Simulation summary

Formula	Symmetry	System	Theory	Remark	Result
Zr$_2$V$_2$WRe	C2/m	-	PBEsol	-	minimum optical phonon frequency ω$_{min}$ at the Γ point (imaginary modes negative) 144.8 cm^-1
Y3InC	Pm-3m	-2.4% biaxial strain in the (110) plane	r2SCAN	-	minimum optical phonon frequency ω$_{min}$ at the Γ point (imaginary modes negative) 95.42 cm^-1
Hg2STe	P3m1	+1% uniaxial strain along [0001]	Stillinger-Weber (force field)	-	minimum optical phonon frequency ω$_{min}$ at the Γ point (imaginary modes negative) 45.13 cm^-1
ZrSnGe2O8	Cmmm	-	SevenNet-0 (machine-learned potential)	-	minimum optical phonon frequency ω$_{min}$ at the Γ point (imaginary modes negative) 104.8 cm^-1
MgPbO2	P4mm	-	vdW-DF-cx	doubtful: it relaxed to a cell whose proportions differ from the given one's by over 8%	minimum optical phonon frequency ω$_{min}$ at the Γ point (imaginary modes negative) 186.2 cm^-1
Ge3Si	P3m1	-	PBE	-	minimum optical phonon frequency ω$_{min}$ at the Γ point (imaginary modes negative) 62.58 cm^-1
InGaS2	Pm	-	PBE+D3(BJ)	-	minimum optical phonon frequency ω$_{min}$ at the Γ point (imaginary modes negative) 52.44 cm^-1
Ge$_6$SSe$_3$Te$_2$	Cm	-	PBEsol	-	minimum optical phonon frequency ω$_{min}$ at the Γ point (imaginary modes negative) 41.17 cm^-1
Hf$_2$S	P6$_3$/mmc	at 12 GPa	PBE	-	minimum optical phonon frequency ω$_{min}$ at the Γ point (imaginary modes negative) 79.25 cm^-1
In$_4$GaAlP$_6$	Cm	-	PET-OMAD-S (machine-learned potential)	-	minimum optical phonon frequency ω$_{min}$ at the Γ point (imaginary modes negative) 53.12 cm^-1
ZnSnO$_2$	P4mm	-	PBE+D3(BJ)	-	minimum optical phonon frequency ω$_{min}$ at the Γ point (imaginary modes negative) 144.5 cm^-1; mean clamped-ion dielectric constant 6.177; orientationally averaged refractive index in the long-wavelength limit 2.485
In$_3$GaAs$_2$Sb$_2$	P$\bar{4}$m2	-	PBEsol+D3	-	minimum optical phonon frequency ω$_{min}$ at the Γ point (imaginary modes negative) 40.29 cm^-1
PtNiGeSi	Pmn2$_1$	-	MACE-MPA-0 (machine-learned potential)	-	minimum optical phonon frequency ω$_{min}$ at the Γ point (imaginary modes negative) 64.36 cm^-1
ordered Si$_{0.375}$Ge$_{0.625}$	P$\bar{4}$3m	-	PBEsol	-	minimum optical phonon frequency ω$_{min}$ at the Γ point (imaginary modes negative) 77.62 cm^-1
TiTaMo2	Imm2	-	EAM (force field)	-	minimum optical phonon frequency ω$_{min}$ at the Γ point (imaginary modes negative) 116.8 cm^-1
Sn$_2$SiGeO$_8$	I$\bar{4}$	-	rigid-ion Morse (force field)	-	minimum optical phonon frequency ω$_{min}$ at the Γ point (imaginary modes negative) 44.89 cm^-1
Li$_2$SeO$_4$	Cmcm	-	PBEsol	-	minimum optical phonon frequency ω$_{min}$ at the Γ point (imaginary modes negative) 75.98 cm^-1; mean clamped-ion dielectric constant 2.951; orientationally averaged refractive index in the long-wavelength limit 1.718
ScCu$_3$Ga$_2$O$_6$	C2/m	-	SevenNet-0+D3(BJ) (machine-learned potential)	-	minimum optical phonon frequency ω$_{min}$ at the Γ point (imaginary modes negative) 50.54 cm^-1
CuGeAs	F$\bar{4}$3m	-	MACE-MPA-0 (machine-learned potential)	-	minimum optical phonon frequency ω$_{min}$ at the Γ point (imaginary modes negative) 73.08 cm^-1
cuprite Cu$_2$O	-	biaxially strained by +2.4% in the (111) plane, cell otherwise fixed	rigid-ion Morse (force field)	-	minimum optical phonon frequency ω$_{min}$ at the Γ point (imaginary modes negative) 54.63 cm^-1
Ba$_2$ScTaO$_6$	Pmm2	-	PBEsol	-	minimum optical phonon frequency ω$_{min}$ at the Γ point (imaginary modes negative) -41.78 cm^-1
GeC$_5$	P3m1	+1.2% biaxial strain parallel to (0001)	PBEsol	-	minimum optical phonon frequency ω$_{min}$ at the Γ point (imaginary modes negative) 224.1 cm^-1; mean clamped-ion dielectric constant 7.371; orientationally averaged refractive index in the long-wavelength limit 2.715; signed birefringence (n$_ε$ − n$_ω$) -0.009
SiC	P$\bar{6}$m2	[1$\bar{1}$00] axis strained by +2%, remaining dimensions unchanged	rev-vdW-DF2	-	minimum optical phonon frequency ω$_{min}$ at the Γ point (imaginary modes negative) 60.93 cm^-1
ordered Sn$_{0.5}$Si$_{0.5}$O$_2$	Cmmm	+0.5% biaxial strain parallel to (010)	rigid-ion Morse (force field)	-	minimum optical phonon frequency ω$_{min}$ at the Γ point (imaginary modes negative) -226.5 cm^-1
Ir$_2$NiRuAl$_4$	Cmmm	-	SevenNet-0 (machine-learned potential)	-	minimum optical phonon frequency ω$_{min}$ at the Γ point (imaginary modes negative) 76.95 cm^-1
HfVO$_4$	P$\bar{4}$m2	-	PET-OMat-S (machine-learned potential)	-	minimum optical phonon frequency ω$_{min}$ at the Γ point (imaginary modes negative) -71.61 cm^-1
ordered SnS$_{0.5}$Se$_{0.5}$	Pmn2$_1$	at 4 GPa	r2SCAN+rVV10	-	minimum optical phonon frequency ω$_{min}$ at the Γ point (imaginary modes negative) 40.11 cm^-1
In2Ga3As5	I-4m2	+2.25% uniaxial strain along [110], other dimensions held	MACE-MPA-0 (machine-learned potential)	-	minimum optical phonon frequency ω$_{min}$ at the Γ point (imaginary modes negative) 48.07 cm^-1
alpha-GeTe	R3m	-	rSCAN	-	minimum optical phonon frequency ω$_{min}$ at the Γ point (imaginary modes negative) 109.2 cm^-1
Cd$_2$AsI	P3m1	+4.5% [0001]/[1$\bar{1}$00] shear strain	revPBE+D3	-	minimum optical phonon frequency ω$_{min}$ at the Γ point (imaginary modes negative) 33.32 cm^-1
AuAgSn$_2$	P3m1	-	SevenNet-l3i5 (machine-learned potential)	-	minimum optical phonon frequency ω$_{min}$ at the Γ point (imaginary modes negative) 23.09 cm^-1
WTeSe	-	sheet, +2.25% biaxial strain in its plane	Stillinger-Weber (force field)	-	minimum optical phonon frequency ω$_{min}$ at the Γ point (imaginary modes negative) 95.45 cm^-1